- CdHoLiP2 in P2/m, #10: DFT (r2SCAN) calculated density 5.73 g/cc, energy relative to competing phases 52 meV atom⁻¹